(101) surface of α-cristobalite SiO2 with 4.9 Q³ silanols/nm², band of the Si-O stretch of OH bonded to Si (mixed with the motion of the slab's own bonds; the higher in wavenumber of 2 such; 2 modes per cell) at the reacting site after the step O-SiMe3* + HfCl4 → O-HfCl3* + SiMe3Cl (earlier: SiMe3(NMe2) binds at O-H and loses NMe2 as HNMe2), 1.6 nm² cell; r2SCAN+rVV10 (remark: such values missed their lab check in r2SCAN+rVV10; the product may have lower forms); harmonic vibrational frequency (intensity-weighted average) 984 1/cm; harmonic frequency with H replaced by D 959 1/cm
HfO2 (Pca21), Ta–H complex (Ta_Hf–H_i), charge -2, C1 symmetry, local vibrational mode: the 2nd highest of 3; r²SCAN; wave number within the harmonic approximation 1333 1/cm; harmonic LVM frequency ω after D-for-H substitution at the defect 968 1/cm
hexagonal La2O3 (P-3m1), Al on La's site next to Si on La's site, charge -1, C1 symmetry, local vibrational mode: the highest of 7, mainly a stretch of O-Al; PBEsol at r2SCAN's lattice (remark: its lab check passed, but had no case like this; the structure may be metastable in r2SCAN); wave number within the harmonic approximation 691 1/cm
bare Ta(110) surface, band of the bend of CH bonded to two C and Ta (the lower in wavenumber of 2 such; one mode per cell) at the reacting site after the step RuCp2 → Ru(C5H5)* + C5H5*, 1.2 nm² cell; rev-vdW-DF2 (remark: such values missed their lab check in r2SCAN+rVV10; the product may have lower forms); wave number (harmonic) 592 1/cm
AlN(10-10) with NH2 and H coadsorbed one per site on all first-layer Al and N atoms respectively, band of the Al-N stretch of NH bonded to Al and Mo (mixed with the Mo-N stretch of NH bonded to Al and Mo; one mode per cell) at the reacting site after the step N-H* + MoO2Cl2 → N-MoO2Cl* + HCl, 0.9 nm² cell; GGA-PBEsol (remark: the product may have lower forms); wave number (harmonic) 791 1/cm
bare Cu(110) surface, band of the antisymmetric Si-C stretch of CH3 bonded to Si (mixed with the rock of CH3 bonded to Si; one mode per cell) at the reacting site after the step SiMe3(NMe2) → SiMe3* + NMe2*, 1.1 nm² cell; rev-vdW-DF2 (remark: such values missed their lab check in r2SCAN+rVV10; the product may have lower forms); wave number (harmonic) 654 1/cm
amorphous InGaZnO4 with 6.9 OH per nm², band of the O-H stretch of OH bonded to Ga (one mode per cell) at the reacting site after the step O-H* + O-AlMe2* → (O)2AlMe* + CH4 (earlier: AlMe3 monomer binds at O-H and loses Me as CH4), 1.2 nm² cell; GGA-PBEsol (remark: such values missed their lab check in r2SCAN+rVV10; one small patch, and a learned potential made the glass; another conformer than in r2SCAN+rVV10; the product may have lower forms); wave number (harmonic) 3711 1/cm
bare Rh(111) surface, band of the antisymmetric deformation of CH3 bonded to Al (mixed with the antisymmetric deformation of CH3 bonded to Al and Rh; 2 modes per cell) at the reacting site before the step Cl* + AlMe2* → AlMe2Cl (earlier: AlMe2Cl monomer dissociates at its bond to Cl), 1.0 nm² cell; rev-vdW-DF2 (remark: such values missed their lab check in r2SCAN+rVV10); harmonic vibrational frequency (intensity-weighted average) 1386 1/cm
O/Mo(110) (2×1), 0.5 ML in threefold hollow sites, band of the O-H stretch of OH bonded to three Mo (one mode per cell) at the reacting site after the step H2O → OH* + H* (H2O dissociates at a bond to H), 1.1 nm² cell; r2SCAN+rVV10 (remark: such values missed their lab check in r2SCAN+rVV10; the product may have lower forms); wave number (harmonic) 3683 1/cm; band position with Morse anharmonic correction 3482 1/cm; harmonic frequency with H replaced by D 2681 1/cm
a-Si3N4 surface (4.3 NH2 nm⁻², 4.3 NH nm⁻²), loss peak (mostly the symmetric N-H stretch of weakly hydrogen-bonded NH2 bonded to Si) in the infrared difference spectrum (after less before, reacting groups only, field normal to the surface, 20 cm-1 line width) of the step N-H* + SiMe3(NMe2) → N-SiMe3* + HNMe2, 1.2 nm² cell; r2SCAN+rVV10 (remark: such values missed their lab check in r2SCAN+rVV10; one small patch, and a learned potential made the glass; the product may have lower forms); wave number (harmonic) 3442 1/cm
p(2×2)-O on Ir(111) at a quarter monolayer in fcc hollows, band of the C-H stretch of CH bonded to two C, Ir and Pt (mixed with the symmetric C-H stretch of CH3 bonded to Pt; one mode per cell) at the reacting site after the step Pt(MeCp)Me3 → C9H15Pt* + H* (Pt(MeCp)Me3 dissociates at a C-H bond of the ring's methyl), 1.0 nm² cell; GGA-PBEsol (remark: such values missed their lab check in r2SCAN+rVV10; the product may have lower forms); wave number (harmonic) 2908 1/cm
AlAs, vacancy–H complex (V_Al–H_i), charge 0, C3v symmetry, local vibrational mode: the highest of 2, mainly a stretch of As-H; HSE06 at r2SCAN's lattice (remark: the ground state's spin is unsure); harmonic vibrational frequency (64-site supercell, single k-point) 2187 1/cm
H-terminated Ge(100)-(2×1) (one H per dimer atom), band of the rock of CH3 bonded to N (mixed with the N-C stretch of CH2 bonded to C and N; the higher in wavenumber of 2 such; 2 modes per cell) at the reacting site after the step Ge-H* + Hf(NEtMe)4 → Ge-Hf(NEtMe)3* + HNEtMe, 1.3 nm² cell; r2SCAN+rVV10 (remark: the product may have lower forms); harmonic vibrational frequency (intensity-weighted average) 1254 1/cm
ZnO, Ag–Si complex (Ag_Zn–Si_Zn), charge +1, C1 symmetry, local vibrational mode: the 4th highest of 5, mostly of atoms other than the defect's Si; r²SCAN (remark: its lab check passed, but had no case like this); wave number within the harmonic approximation 779 1/cm; ω_harm (defect ²⁸Si → ³⁰Si) 778 1/cm
bare (110) surface of InAs, band of the Mo-Cl stretch of Cl bonded to Mo (one mode per cell) at the reacting site after the step MoO2Cl2 → MoO2Cl* + Cl*, 1.6 nm² cell; GGA-PBEsol (remark: the product may have lower forms); wave number (harmonic) 441 1/cm
InP, P interstitial, charge 0, Cs symmetry, further mode above the host's phonon bands: the highest of 3, largest on a P with 4 In and 1 P as neighbours; r²SCAN; wave number within the harmonic approximation 359 1/cm
2H-MoS2 (P63/mmc), C–Se complex (C_S–Se_S), 2H polytype, at the measured lattice, charge 0, C3v symmetry, local vibrational mode: the 3rd highest of 3, mostly of atoms other than the defect's C, 2-fold degenerate, in a phonon gap; HSE (remark: its lab check passed, but had no case like this); wave number within the harmonic approximation 257 1/cm
cubic diamond (C), S–H complex (S_C–H_i), charge -1, Cs symmetry, local vibrational mode: the 3rd highest of 3, a bend or wag of H across its bond to S; r²SCAN; wave number within the harmonic approximation 1702 1/cm
tetragonal SrTiO3, Na–H complex (Na_Sr–H_i), charge 0, C1 but nearly Cs symmetry, local vibrational mode: the only one, mainly a stretch of O-H; RPBE at r2SCAN's lattice (remark: the perfect host has unstable modes in r2SCAN); wave number within the harmonic approximation 3677 1/cm
bare α-Al2O3(0001), gain peak (mostly the symmetric C-H stretch of CH3 bonded to N) in the infrared difference spectrum (after less before, reacting groups only, field normal to the surface, 20 cm-1 line width) of the step SiMe2(NMe2)2 → SiMe2(NMe2)* + NMe2*, 1.4 nm² cell; r2SCAN+rVV10 (remark: such values missed their lab check in r2SCAN+rVV10; other bonds also changed, which the equation doesn't show; the product may have lower forms); wave number (harmonic) 3006 1/cm
cubic Y2O3 (Ia-3), Hf–N complex (Hf_Y–N_O), charge -1, C1 symmetry, local vibrational mode: the only one, mainly a stretch of Hf-N; RPBE at r2SCAN's lattice (remark: its lab check passed, but had no case like this); wave number within the harmonic approximation 713 1/cm
H-terminated Si(100)-(2×1) (one H per dimer atom), band of the bend of BH bonded to B and Si (mixed with the torsion of BH2 bonded to B; wag of BH2 bonded to B; the lower in wavenumber of 2 such; one mode per cell) at the reacting site after the step Si-H* + B2H6 → Si-B2H5* + H2, 1.2 nm² cell; r2SCAN+rVV10 (remark: the product may have lower forms); wave number (harmonic) 855 1/cm; harmonic frequency with H replaced by D 631 1/cm
2H-WS2 (P63/mmc), N–H complex (N_S–H_i), 2H polytype, at the measured lattice, charge 0, C3v symmetry, local vibrational mode: the 2nd highest of 4, a bend or wag of H across its bond to N, 2-fold degenerate; RPBE; wave number within the harmonic approximation 887 1/cm
TiN(111) capped by a complete NH layer at the positions of the next N layer, band of the antisymmetric Ti-N stretch of NH bonded to three Ti (mixed with the Ti-N stretch of NH bonded to three Ti; 19 modes per cell), 0.9 nm² cell; r2SCAN+rVV10 (remark: such values missed their lab check in r2SCAN+rVV10; an idealized termination; less sure, as it couples to atoms that were held); harmonic vibrational frequency (intensity-weighted average) 432 1/cm; harmonic frequency with H replaced by D 421 1/cm
m-ZrO2, Ti–O complex (Ti_Zr–O_i), charge +1, C1 symmetry, local vibrational mode: the only one, mainly a stretch of O-O; PBEsol at r2SCAN's lattice (remark: its lab check passed, but had no case like this); wave number within the harmonic approximation 979 1/cm